Computed values

formula; theory; remark; result
P4mm BaTiO3 (100) grown on I4/mmm Rb2HgO2 (001), fit 2; r2SCAN+rVV10; -; "W_sep 0.705 J/m^2; smallest cross-interface atomic separation 1.82 Å; interfacial dipole energy 1.81 eV"
R-3m Sb (0001) contact on P63/mmc Al5C3N (0001); r2SCAN+rVV10 with HSE06 band edges; this method failed a lab check: a barrier's change between two metals on one substrate; "barrier height ΦBn 1.51 eV; barrier height ΦBp 0.789 eV"
C2/c Lu2SiO5 (10-1) on a P-4m2 InGaSb2 (001) [zincblende (100)] substrate; r2SCAN+rVV10 with HSE06 band edges; -; "ΔEv (Lu2SiO5 relative to InGaSb2) -4.40 eV; ΔEc (Lu2SiO5 relative to InGaSb2) 2.01 eV"
P63/mmc NiSb (10-11) grown on P-6m2 WC (10-10); r2SCAN+rVV10; -; "W_sep 3.21 J/m^2; smallest cross-interface atomic separation 1.94 Å; ΔΦ (NiSb relative to WC) -0.950 eV"
R-3m RbNdSe2 (10-14) on a P63/mmc MoTe2 (0001) substrate; r2SCAN+rVV10 with HSE06 band edges; 4f levels left out; "ΔEv (RbNdSe2 relative to MoTe2) -0.0141 eV; ΔEc (RbNdSe2 relative to MoTe2) 1.29 eV"
R-3m BaGeF6(10-10) on Fm-3m NaF(100); r2SCAN+rVV10 with HSE06 band edges; -; "ΔEv (BaGeF6 relative to NaF) -1.40 eV; ΔEc (BaGeF6 relative to NaF) -1.68 eV"
Fm-3m Cu (100) contact on Fm-3m LiBr (100); r2SCAN+rVV10 with HSE06 band edges; this method failed a lab check: a barrier's change between two metals on one substrate; "barrier height ΦBn 2.85 eV; barrier height ΦBp 3.29 eV"
Ir (100) contact to monolayer HfS2; r2SCAN+rVV10 with HSE06 band edges; "the sheet didn't stay whole; this method failed a lab check: a barrier's change between two contacts, against spectra"; "barrier height ΦBn 0.690 eV; barrier height ΦBp 1.36 eV"